DD-r2SCAN run on monoclinic HfO₂, B at an interstitial site (Bᵢ), net spin 1 μB at charge +2 and 0 μB at charge +1, in a metastable form at charge +1 (remark: one charge is never the lowest (negative U)) finished: ε(+/2+) − E_v = 4.23 eV, E_c − ε(+/2+) = 2.35 eV
DFT-HSE06 run on 3C-SiC [F-43m], Mn on C's site (remark: less sure for a partly filled d or f shell; this method missed its lab check) finished: ε(+/2+) − E_v = 1.55 eV, E_c − ε(+/2+) = 0.67 eV, ε(0/+) − E_v = 2.10 eV, E_c − ε(0/+) = 0.12 eV
DFT-HSE06 run on InGaZnO₄ [P2/m], Au dopant on a Ga site (Au_Ga), with its cations ordered, net spin 1 μB at charge +1 and 0 μB at charge 0 finished: ε(0/+) − E_v = 0.69 eV, E_c − ε(0/+) = 2.33 eV
DD-r2SCAN run on c-Si, Au-H pair (Au_Si–Hᵢ), net spin 1 μB at charge +1 and 2 μB at charge 0 (remark: the spin is unsure) finished: ε(0/+) − E_v = 0.20 eV, E_c − ε(0/+) = 0.95 eV
DFT-HSE06 run on cristobalite-like GeSe₂ [I-42d], Si at an interstitial site (Siᵢ) (remark: a lower state may be missing; a charge may not be stable; the host's gap may be too narrow; this method missed its lab check) finished: ε(+/2+) − E_v = 1.00 eV, E_c − ε(+/2+) = 1.48 eV, ε(0/+) − E_v = 1.11 eV, E_c − ε(0/+) = 1.36 eV
r2SCAN with HSE06 band edges run on sinoite (Si₂ON₂), Ti at an interstitial site (Tiᵢ) (remark: a lower state may be missing; less sure for a partly filled d or f shell; the host's gap may be too narrow) finished: ε(−/+) − E_v = 4.71 eV, E_c − ε(−/+) = 1.90 eV
r2SCAN+rVV10 with HSE06 band edges run on As₂Se₃ [C2/m], Cu dopant on an As site (Cu_As), on the 4i site with 6 Se neighbours at a mean 2.68 Å (remark: less sure for a partly filled d or f shell; this method missed its lab check) finished: ε(−/0) − E_v = 0.23 eV, E_c − ε(−/0) = 0.84 eV, ε(2−/−) − E_v = 0.59 eV, E_c − ε(2−/−) = 0.47 eV
DFT-HSE06 run on β-Si₃N₄ [P6₃/m], Sb dopant on a Si site (Sb_Si), net spin 1 μB at charge -2 and 0 μB at charge -3 (remark: it has rearranged away from the named sites) finished: ε(3−/2−) − E_v = 5.15 eV, E_c − ε(3−/2−) = 0.61 eV
DD-RSH-CAM run on hexagonal GaN, Pd dopant on a Ga site (Pd_Ga) (remark: less sure for a partly filled d or f shell; a charge may not be stable) finished: ε(+/2+) − E_v = 0.24 eV, E_c − ε(+/2+) = 3.39 eV, ε(2−/−) − E_v = 3.42 eV, E_c − ε(2−/−) = 0.22 eV
DFT-r2SCAN run on wurtzite AlN [P6₃mc], C at an interstitial site (Cᵢ), net spin 1 μB at charge -1 and 0 μB at charge -2, in a metastable form at charge -1 (remark: this method missed its lab check) finished: ε(2−/−) − E_v = 3.76 eV, E_c − ε(2−/−) = 1.15 eV
HSE06 + a hydrogenic model with r2SCAN's band mass run on zinc-blende CdS, Ga dopant on a Cd site (Ga_Cd) (remark: this method missed its lab check) finished: ε(0/+) − E_v = 2.08 eV, E_c − ε(0/+) = 0.03 eV [experiment: CdS (P63mc): defect level below the conduction band 0.0331 eV (for Ga, donor, Cd site)]
DD-RSH-CAM + a hydrogenic model with r2SCAN's band mass run on α-SnO [P4/nmm], Br on O's site (remark: an unsure finite-size correction; the host's gap may be too wide; this method missed its lab check) finished: ε(0/+) − E_v = 0.49 eV, E_c − ε(0/+) = 0.01 eV
DFT-r2SCAN run on oxygen interstitial (O_i) in amorphous Ga₂O₃, at a site where it rests at charge 0 as a peroxide ion, with O bonded to Ga at 1.93 Å, Ga at 1.95 Å, and O bonded to Ga at 1.93 Å (remark: a learned potential made the glass; not checked against measurements, and a related check on crystals missed; one site in one model) finished: ε(2−/0) − E_v = 1.47 eV
dielectric-dependent range-separated hybrid r2SCAN run on Zr on W's site beside O on Se's site in free-standing monolayer 2H-WSe2 (remark: such values missed their lab check) finished: ε(−/0) − E_v = 0.97 eV, E_c − ε(−/0) = 1.61 eV, vacuum-referenced (0/-1) charge transition level = -4.80 eV, ε(2−/−) − E_v = 1.95 eV, E_c − ε(2−/−) = 0.63 eV, vacuum-referenced (-1/-2) charge transition level = -3.82 eV
rev-vdW-DF2 run on oxygen ad-atom on a free-standing GaS sheet one layer thick (remark: the same atoms are lower as another defect; such values missed their lab check) finished: ε(−/0) − E_v = 2.72 eV, E_c − ε(−/0) = -0.29 eV, vacuum-referenced (0/-1) charge transition level = -3.72 eV, ε(2−/−) − E_v = 3.01 eV, E_c − ε(2−/−) = -0.58 eV, vacuum-referenced (-1/-2) charge transition level = -3.43 eV
r2SCAN+rVV10 run on vanadium substituting for Mo next to a vacancy of Se in an isolated, free-standing 2H-MoSe₂ monolayer (remark: such values missed their lab check) finished: ε(0/+) − E_v = -0.19 eV, E_c − ε(0/+) = 1.76 eV, vacuum-referenced (+1/0) charge transition level = -5.77 eV, ε(−/0) − E_v = 0.64 eV, E_c − ε(−/0) = 0.93 eV, vacuum-referenced (0/-1) charge transition level = -4.94 eV
HSEsol run on wurtzite ZnO [P63mc], Ru on Zn's site, in its lowest form at each charge (remark: not checked against measurements) finished: ε(0/+) − E_v = 2.20 eV, shift per unit pressure of the (+1/0) defect level measured from the valence band edge, E_T − E_V = -11 meV/GPa, pressure dependence of the (+1/0) level depth below E_C, d(E_C − E_T)/dP = 25 meV/GPa
DFT-HSE06 run on zinc-blende GaAs [F-43m], interstitial H (remark: spin-orbit coupling matters here, and is left out) finished: ε(−/+) − E_v = 0.91 eV, E_c − ε(−/+) = 0.45 eV
DFT-HSE06 run on monoclinic ZrO2 [P21/c], Si on Zr's site next to interstitial O, in its lowest form at each charge (remark: not checked against measurements) finished: ε(2−/0) − E_v = 2.43 eV, shift per unit pressure of the (0/-2) defect level measured from the valence band edge, E_T − E_V = -8 meV/GPa, pressure dependence of the (0/-2) level depth below E_C, d(E_C − E_T)/dP = 5 meV/GPa
G0W0@r2SCAN + r2SCAN relaxation energies run on ScAl₇N₈ [Cm], Co at an interstitial site (Coᵢ), an ordered alloy (remark: a lower state may be missing; less sure for a partly filled d or f shell; an unsure finite-size correction; the host's gap may be too narrow; not converged with the cell's size; not checked against measurements) finished: ε(2+/3+) − E_v = 1.52 eV
HSEsol run on alpha-Al₂O₃, Mg dopant on an Al site (Mg_Al), in its lowest form at each charge (remark: not checked against measurements) finished: ε(−/0) − E_v = 0.64 eV, shift per unit pressure of the (0/-1) defect level measured from the valence band edge, E_T − E_V = -4 meV/GPa, pressure dependence of the (0/-1) level depth below E_C, d(E_C − E_T)/dP = 54 meV/GPa [experiment: Al2O3 (sapphire, R-3c): defect level above the valence band 0.7 eV (single crystal, for Mg, 220 to 300 K, acceptor, thermal energy to free trapped hole, compensated crystals after UV excitation, thermal recombination kinetics)]
DFT-HSE06 run on a vacancy of Ga in free-standing monolayer GaSe (remark: such values missed their lab check) finished: ε(2−/−) − E_v = 3.20 eV, E_c − ε(2−/−) = -0.35 eV, vacuum-referenced (-1/-2) charge transition level = -3.11 eV
DFT-HSE06 run on In₃AlAs₄ [P-43m], B at an interstitial site (Bᵢ), an ordered alloy (remark: a charge may not be stable; a lower state may be missing; spin-orbit coupling matters here, and is left out; this method missed its lab check) finished: ε(+/3+) − E_v = 0.14 eV, E_c − ε(+/3+) = 0.90 eV
r2SCAN+rVV10 on r2SCAN geometries run on one extra Co atom in porous carbon-doped silicon oxide (SiCOH) with two methyl groups for each three Si, mean over cells' lowest sites (remark: not checked against measurements; the glass is a bond-switching model) finished: ε(+/2+) − E_v = 1.36 eV, ε(0/+) − E_v = 3.70 eV, ε(−/0) − E_v = 5.01 eV